formula & symmetry & case & method & remark & surface energy [J/m2] \\
\hline
Ti2ZnN & P63/mmc & (10-10) surface, 10.3 Å film & GGA-PBEsol & - & 2.40 \\
BaRuP & P4/nmm & (100) surface, 4.0 Å film & HSE & doubtful: it includes the strain energy of another functional's geometry & 1.07 \\
β-RbCrCl$_3$ & - & (100) surface, 12.0 Å film & HSE & not the ground state & 0.11 \\
intermetallic Rh$_3$Ga$_2$Al$_2$ & R$\bar{3}$m, rhombohedral & (0001) surface, 13.5 Å film & HISS+SOC & doubtful: it includes the strain energy of another functional's geometry & 1.33 \\